Simulation summary

PBEsol gives Al_i diffusion along the Σ3 (112)[11̄0] symmetric tilt boundary in RhAl (CsCl type) (remark: not checked against measurements) a segregation energy of the defect from the RhAl lattice interior (negative = trapped at the boundary) of -2.67 eV.